compound; symmetry; method; cell volume per atom [Å³/atom]
AuNi2La2; Cmmm; MACE-MPA-0 (machine-learned potential); 21.9